First-principles data

Crystal, Symmetry, System, Functional, Remark, Result
rhombohedral CaCdNi2, R-3m, in the unit cell of BaNi2Cd, HSE, -, calculated band gap 0.00 eV
hexagonal Pt2Si3, P6_3/mmc, -, PET-OMat-S (machine-learned potential), without LO-TO splitting, highest zone-center phonon frequency 324 cm-1